{"formula": "Cu(111) (clean surface)", "case": "C atom (in a molecule with no bond to the surface; bonded to H, N and C; one of 2 alike) of intact adsorbed pyrrole, adsorbed at a surface density of 1.14 × 10¹⁴ per cm²", "xc": "r2SCAN+rVV10", "bond distance R(C–H) [Å]": 1.08, "bond distance R(C–N) [Å]": 1.37, "r(C-C) [Å]": 1.38, "height above the topmost non-hydrogen atom of the adsorbate-free surface [Å]": 2.7}